Simulation summary

Q: What does r²SCAN+SOC give for Sc2TiRh5B2 (No. 127) (remark: The undoped crystal's own electrons and holes change the coefficient by 10 μV/K or more up to 10²¹ per cm³ at 300 K, up to 10²¹ at 600 K and up to 10²¹ at 900 K, and the second set's often at heavier doping and lower temperature too. Those values, of which some even have their sign reversed, hang on the overlap, and on giving electrons and holes the same relaxation time. r2SCAN can close a real gap)?
A: The thermopower S (undoped, a direction, 900 K) is -18 μV K⁻¹.

Task: estimate the DFT-r2SCAN result for Sr3CuN2 (C2/c).
Answer: net magnetic moment μ 0.00 μ_B/atom

Task: estimate the DFT-r2SCAN result for Mg8Ir2Pt (Immm).
Answer: principal component of the electric field gradient at the iridium site 3.23 ×10²¹ V/m², η of the EFG at Ir 0.49, magnitude of the Ir quadrupole coupling constant 63.8 MHz, highest-frequency Ir NQR line 33.1 MHz, principal component of the electric field gradient at the platinum site 5.62 ×10²¹ V/m² and η of the EFG at Pt 0.29

Q: What does DFT-r2SCAN give for Be2(BO3)F (No. 167) (at a temperature of 300 K)?
A: The median mean free path of heat-carrying phonons is 8.4 nm, the median phonon group velocity (heat-carrying modes) is 4.8 km/s and the median relaxation time of heat-carrying phonons is 1.8 ps.

Q: What does r²SCAN with HSE06 band edges give for a Nb_Ti center in ordered Hf0.5Ti0.5O2 (No. 2)?
A: The (+1/0) charge transition level above the VBM is 4.13 eV and the (+1/0) charge transition level below the CBM is 0.79 eV.

Task: estimate the r²SCAN+rVV10 result for Au-197 Mossbauer data on rubidium auride oxide (No. 194).
Answer: QS(Au) -0.22 mm/s, principal component of the electric field gradient at the gold site -2.08 ×10²¹ V/m² and η of the EFG at Au 0.00

Task: estimate the r²SCAN+SOC result for Sc3MnRh4 (No. 123).
Answer: orbital contribution to the Mn magnetic moment with spins oriented along the c axis 0.013 Bohr magnetons and orbital moment μ_L of Mn for spins parallel to the a axis 0.013 Bohr magnetons

Q: What does DFT-HSE06 give for LaCe2O4I (No. 123)?
A: The calculated direct gap E_g^dir is 1.90 eV.

Task: estimate the DFT-r2SCAN result for AgMnO2 (No. 12).
Answer: Néel temperature T_N 52 K, MFA critical temperature T_c 174 K and Curie-Weiss temperature θ_CW -183 K

Q: What does r²SCAN+rVV10 give for Ba2RuIrGe2 (P-4m2)?
A: The principal component of the electric field gradient at the ruthenium site is 3.31 ×10²¹ V/m².

Q: What does DFT-r2SCAN give for Li4RhIrO6 (No. 5)?
A: The calculated band gap with SOC is 0.16 eV.

Q: What does HSE06+SOC give for holes in rhombohedral antimony selenide (No. 166)?
A: The Seebeck coefficient at 900 K and a carrier concentration of 1e+18 cm⁻³ is 36 μV K⁻¹ and the Seebeck coefficient at 900 K and a carrier concentration of 1e+21 cm⁻³ is 108 μV K⁻¹.